r²SCAN+D3(BJ)-ATM predicts that the (110) face of cubic Ge2 Ru1 W1 in #225 (thickness t = 6.5 Å) has a surface energy of 1.4 J m⁻².